First-principles data

YCuOSe (space group #129) | HSE06 | heat of formation: -2.16 eV atom⁻¹
Sr2ZnSi3 (space group Imm2) | r2SCAN | heat of formation: -0.44 eV atom⁻¹
Y4BiTe3 (yttrium bismuth telluride) (space group #166) | r2SCAN+D4 | heat of formation: -1.45 eV atom⁻¹
KSi2N3 (space group Cmc21) | r2SCAN | heat of formation: -1.11 eV atom⁻¹
RbGeIO6 (space group #149) | r2SCAN | heat of formation: -1.15 eV atom⁻¹
PrLuO3 perovskite | r2SCAN+rVV10 | heat of formation: -3.78 eV atom⁻¹
CdGaON (space group Pca21) | r2SCAN+rVV10 | heat of formation: -0.97 eV atom⁻¹
Bi2Sc4O9 (bismuth scandium oxide) (space group #1) | r2SCANh | heat of formation: -2.89 eV atom⁻¹
Ba2Mg2Sb3 (space group C2/m) | r2SCAN+rVV10 | heat of formation: -1.03 eV atom⁻¹
Ni-Cu compound Ni3Cu5 (space group #166) | r2SCAN | heat of formation: 0.01 eV atom⁻¹
orthorhombic germanium selenide | r2SCAN+D4 | heat of formation: -0.22 eV atom⁻¹ [experiment: formation enthalpy -50.3 kJ/mol (298.15 K, fluorine combustion calorimetry)]
kieserite-type CoSeO4·H2O | r2SCAN+rVV10 | heat of formation: -1.00 eV atom⁻¹
Sc2GeTe (space group #160), NM calculation | r2SCAN+rVV10 | heat of formation: -1.12 eV atom⁻¹
Zr-V-Al compound ZrV2Al4 (space group #139) | r2SCAN | heat of formation: -0.48 eV atom⁻¹
Dy3NiSn3 (space group C2/m) | r2SCAN | heat of formation: -0.77 eV atom⁻¹
RbMnTe2 (rubidium manganese telluride) (space group #119) | r2SCAN | heat of formation: -0.75 eV atom⁻¹
SrBi2Ta2O9 (space group I4/mmm) | r2SCAN | heat of formation: -2.58 eV atom⁻¹
BiSb3O9 (space group #11) | HSE06 | heat of formation: -1.29 eV atom⁻¹
CsCu3TiSe4 (cesium copper titanium selenide) (space group #11) | r2SCAN+rVV10 | heat of formation: -0.87 eV atom⁻¹
trirutile nickel antimonate | r2SCAN+U | heat of formation: -1.62 eV atom⁻¹
Y4AuTe3 (space group R-3m) | r2SCAN+rVV10 | heat of formation: -1.39 eV atom⁻¹
Ba-Pd-Zn compound BaPdZn3 (space group #74) | r2SCAN | heat of formation: -0.39 eV atom⁻¹
Ca2TiSnSi2O10 (space group #2) | HSE06 | heat of formation: -2.88 eV atom⁻¹
ordered ZnSe0.75S0.25 (space group #215) | r2SCAN+rVV10 | heat of formation: -0.86 eV atom⁻¹
BaGa2GeSe6 (BGGSe) (space group #1) | r2SCAN | heat of formation: -0.99 eV atom⁻¹
KTaF6 (potassium hexafluorotantalate) (space group #132) | r2SCAN | heat of formation: -3.51 eV atom⁻¹
gugiaite (Ca2BeSi2O7) | revTPSS | heat of formation: -3.03 eV atom⁻¹
Na2Pd6P (space group Fm-3m) | r2SCAN | heat of formation: -0.40 eV atom⁻¹
SeF4 (selenium tetrafluoride) (space group #19) | r2SCAN+D4 | heat of formation: -1.82 eV atom⁻¹
Ge3Te4 (space group #166) | rev-vdW-DF2 | heat of formation: -0.06 eV atom⁻¹
Ag2SnTeSe2 (space group #36) | r2SCAN+rVV10 | heat of formation: -0.20 eV atom⁻¹
AgPS (space group #62) | r2SCAN+D4 | heat of formation: -0.16 eV atom⁻¹